DFT results

At the r2SCAN level, dilute-limit Si incorporation in hexagonal Sn$_{3}$Y$_{5}$ (P6$_{3}$/mcm) (remark: it replaces Sn; with a chemical potential of -2.31 eV for the replaced atom) shows an impurity solution energy relative to its pure element of -1.92 eV.
At the r2SCAN+rVV10 level, dilute-limit Cu incorporation in orthorhombic SnHgAg$_{2}$Se$_{4}$ (Pmn2$_{1}$) (remark: it replaces Ag; with a chemical potential of -0.17 eV for the replaced atom) shows an impurity solution energy relative to its pure element of -0.30 eV.
According to r2SCAN, dilute-limit Si incorporation in cubic Zr$_{4}$BN$_{3}$ (Pm-3m) (remark: it replaces N; with a chemical potential of -3.56 eV for the replaced atom) has an impurity solution energy relative to its pure element of 1.51 eV.
According to r2SCAN, a dilute C solute on Ge's site in hexagonal Mn3Ge (P63/mmc) (remark: with a chemical potential of -0.48 eV for the replaced atom) has an impurity solution energy relative to its pure element of 2.24 eV.
According to r2SCAN, dilute-limit La incorporation in tetragonal Nb$_{5}$Ba$_{2}$O$_{9}$ (P4/mmm) (remark: it replaces Ba; with a chemical potential of -3.02 eV for the replaced atom) has an impurity solution energy relative to its pure element of -2.68 eV.
According to r2SCAN, dilute-limit Zr incorporation in Chevrel-phase Mo$_{6}$SrS$_{8}$ (remark: it replaces Mo; with a chemical potential of -0.24 eV for the replaced atom) has an impurity solution energy relative to its pure element of -1.91 eV.
According to r2SCAN, dilute-limit Cu incorporation in η-trimanganese dinitride (remark: it replaces Mn; with a chemical potential of -0.29 eV for the replaced atom) has an impurity solution energy relative to its pure element of 0.81 eV.
At the r2SCAN level, dilute-limit Ga incorporation in B27 titanium monosilicide (remark: it replaces Si; with a chemical potential of -0.59 eV for the replaced atom) shows an impurity solution energy relative to its pure element of -0.05 eV.
According to r2SCAN, a dilute Ca solute in L12 ScAl3 (Pm-3m) (remark: it replaces Sc; with a chemical potential of -1.92 eV for the replaced atom) has an impurity solution energy relative to its pure element of -0.50 eV.
According to r2SCAN, a dilute Mn solute in Ti2AlC MAX phase (P63/mmc) (remark: it replaces Al; with a chemical potential of -0.83 eV for the replaced atom) has an impurity solution energy relative to its pure element of 0.51 eV.
At the r2SCAN level, dilute-limit Y incorporation in fcc gold (remark: it replaces Au) shows an impurity solution energy relative to its pure element of -2.63 eV, a solution energy at the solubility limit of 0.51 eV, a volume change of 8.5 Å³ per solute atom and a strongest solute–vacancy binding energy among neighboring sites of 0.02 eV.
According to r2SCAN+rVV10, dilute-limit Ni incorporation in monoclinic Ti$_{3}$Te$_{4}$ (C2/m) (remark: it replaces Ti; with a chemical potential of -0.99 eV for the replaced atom) has an impurity solution energy relative to its pure element of 0.59 eV.